According to PBE, the (010) surface of TiSiO4 in Cmmm (15.9 Å film) has an ionisation energy of 7.52 eV.

At the optB86b-vdW level, a (110) slab of chalcopyrite ZnGeAs2 in I-42d, tetragonal (film thickness 10.2 Å) shows an electron affinity of 4.68 eV. Experiment gives ZnGeAs2 (chalcopyrite, I-42d) an electron affinity of 4.2 eV.